First-principles data

Q: What does r2SCAN+rVV10 give for AsGeK (space group P6₃mc)?
A: The hot-electron cooling rate −dE/dt from polar LO-phonon emission is 0.160 eV/ps, the polar optical phonon (POP) emission time τ_em for hot electrons is 73.8 fs, the hot-carrier effective mass for electrons is 0.128 m₀, the hot-hole cooling rate due to polar phonons is 0.301 eV/ps, the inverse POP emission rate of hot holes is 39.2 fs and the hot-hole mass is 0.466 m₀.

Task: estimate the r2SCAN result for NaNbS₂ (space group P6₃/mmc).
Answer: hot-electron cooling rate −dE/dt from polar LO-phonon emission 0.401 eV/ps, polar optical phonon (POP) emission time τ_em for hot electrons 50.6 fs, hot-carrier effective mass for electrons 0.673 m₀, hot-hole cooling rate due to polar phonons 0.415 eV/ps, inverse POP emission rate of hot holes 49.4 fs and hot-hole mass 0.693 m₀

Q: What does r2SCAN+rVV10 give for CdNa₂Se₂ (space group P-4m2)?
A: The hot-electron cooling rate −dE/dt from polar LO-phonon emission is 1.047 eV/ps, the polar optical phonon (POP) emission time τ_em for hot electrons is 14.8 fs, the hot-carrier effective mass for electrons is 0.195 m₀ and the Pekar factor 1/ε_∞ − 1/ε_0 for hot-carrier cooling is 0.0925.